DFT results

transition-state theory on r2SCAN+rVV10 predicts that the reaction O-H* + HfCpCl3 → O-HfCl3* + CpH (HfCpCl3 = trichloro(cyclopentadienyl)hafnium) on TiN(111) with a full monolayer of O at the next-layer N lattice sites and 1/3 ML H bonded to O (0.93 nm² cell, gas at 10 Pa) (remark: this method missed its lab check on sticking probabilities; with estimated vibrations) has a log10 of the site-normalized net reaction rate in s⁻¹ at 150 °C, with competing channels neglected of -2.4, a log10 of the site-normalized net reaction rate in s⁻¹ at 250 °C, with competing channels neglected of -2.3, a log10 of the site-normalized net reaction rate in s⁻¹ at 350 °C, with competing channels neglected of -2.2 and a log10 of the site-normalized net reaction rate in s⁻¹ at 450 °C, with competing channels neglected of -2.2.

B2GP-PLYP-D3(BJ)//ωB97X-D3(BJ) predicts that the gas-phase dissociative electron attachment e⁻ + HfMeCl2 → HfCl2 + CH3⁻ (remark: not checked against measurements; spin-contaminated) has a thermodynamic threshold energy at 0 K of 3.16 eV.

rev-vdW-DF2 predicts that cyclo[CH(SiCl₃)CHCHCHCH]* → cyclo[CH(SiCl₂)CHCHCHCH]* + Cl* on Si-terminated C54-TiSi₂(111) (remark: this method missed its lab check) has an activation energy (Ea) relative to the adsorbed reactant state of 0.98 eV and an ETS relative to the gas-phase reactant of 0.20 eV.

ωB97M-V//ωB97X-D3(BJ) predicts that the gas-phase dissociative electron attachment e⁻ + c-C4F8 → c-C4F7 + F⁻ (parent molecule: octafluorocyclobutane) (remark: not checked against measurements) has a thermodynamic threshold energy at 0 K of 1.53 eV.

rev-vdW-DF2 gives a 6-atom Ag cluster on Si(100)-(2×1), with one H on each dimer atom (lowest form found, unreacted with the surface) (remark: the same calculation in r2SCAN+rVV10 missed its lab check; rests on an intact structure that is metastable against reacting with the surface) an energy gain per atom on clustering of isolated adatoms (positive if clustering is favorable) of 0.67 eV, a detachment energy of one atom to an isolated adatom of 1.00 eV, a ΔE per atom relative to bulk metal of 1.10 eV, a cohesive energy per atom of the adsorbed cluster, including its bonding to the surface, vs. free atoms (positive = bound) of 1.66 eV, an E_4 + E_2 − EN (adsorbed clusters, N the total number of atoms) of 0.90 eV and an E_3 + E_3 − EN (adsorbed clusters, N the total number of atoms) of 1.48 eV.

r2SCAN+rVV10//rev-vdW-DF2 gives AlCl* → Al* + Cl* on Al₃Sc(111) (Al/Sc termination) (remark: the same calculation in rev-vdW-DF2 missed its lab check) an activation energy (Ea) relative to the adsorbed reactant state of 0.43 eV and an ETS relative to the gas-phase reactant of -2.09 eV.

HSE06-D3(BJ)//r2SCAN+rVV10 predicts that the etch step *GaCl + HCl(g) → *GaCl-Cl + H (on 1 N) (HCl splitting its H-Cl bond) on GaN(0001), with three Cl for every four top Ga atoms (at a site where one N atom starts bonded to Ga at 1.93, Ga at 1.94, Ga at 1.95, Ga at 1.98 Å, 1.05 nm² cell) (remark: not checked against measurements; a higher saddle may lie on the way; a lower path may exist; the polar slab has an unscreened field; the saddle covers only a later part of the step) has an activation energy Ea, referenced to the adsorbed state of 2.05 eV, an energy of the transition state relative to the isolated reactants of 1.83 eV and an overall activation energy, taken as the largest climb from any state to a later one of 2.05 eV.

RPBE//rev-vdW-DF2 gives the reaction 2 Ni(acac)2(g) + 7 Al(CH3)3(g) + 4 H2(g) → Ni2Al3(s) + 4 AlH2(acac)(g) + 21 CH3(g) (acac: acetylacetonate) (remark: this method missed its lab check, putting depositions too far uphill) a ΔEel for the reaction of 27.11 eV, a reaction free energy ΔG(T = 200 °C, pi = 1 bar for each gas) of 17.30 eV, a reaction free energy ΔG(T = 300 °C, pi = 1 bar for each gas) of 15.63 eV and a reaction free energy ΔG(T = 400 °C, pi = 1 bar for each gas) of 13.99 eV.